{"compound": "Nb₁₂Sc₆C₁₇", "space_group": "P-31m, trigonal", "method": "r2SCAN", "remark": "the magnetic order is undecided", "site magnetic moment (max.) [μ_B]": 0.03, "spontaneous magnetization [T]": 0.02, "absolute spin polarisation at the Fermi level [%]": 4}
{"compound": "SnFeHf", "space_group": "P6₃mc, hexagonal", "method": "r2SCAN", "site magnetic moment (max.) [μ_B]": 2.48, "spontaneous magnetization [T]": 0.00, "absolute spin polarisation at the Fermi level [%]": 0.00, "ferromagnetic stabilization energy relative to the lowest competing magnetic order [meV per magnetic atom]": -62}